[DFT (r2SCAN)] tetragonal KLiS in P4/nmm: in-plane electron effective mass m*ab = 0.42 m₀, me* along c = 0.33 m₀
[r²SCAN+rVV10] K2ScCrSe4 in P2/m: electron m* (∥ b) = 0.63 m₀, electron effective mass m* along a direction tilted 20° from the reciprocal axis a* = 1.1 m₀, effective mass mn* for electrons 13° away from [10−1] = 3.2 m₀
[r²SCAN+U] ilmenite-type MnSnO3: in-plane electron effective mass m*ab = 0.29 m₀, me* along c = 0.32 m₀
[r²SCAN+rVV10] orthorhombic C8H16Br4S4Sn in Cmcm: me* along c = 1.1 m₀, electron m* (∥ b) = 1.4 m₀, a-axis electron effective mass = 1.6 m₀
[r²SCAN+rVV10] OsO3F2 in P21/c: effective mass mn* for electrons 23° away from [101] = 2.1 m₀, electron m* (∥ b) = 4.0 m₀, effective mass mn* for electrons 20° away from [10−1] = 18 m₀
[DFT (r2SCAN)] monoclinic Ca3Cu3(AsO4)4 in P21/c: electron m* (∥ b) = 4.7 m₀, effective electron mass at 7° to the ab-plane normal = 48 m₀
[DFT (r2SCAN)] Pb3Cd2O8 in C2/m: electron effective mass along a direction 5° from [001] = 0.19 m₀, electron effective mass perpendicular to that direction = 0.20 m₀
[DFT (r2SCAN)] monoclinic NaLiPuO3 in P21/m: electron m* (∥ b) = 4.7 m₀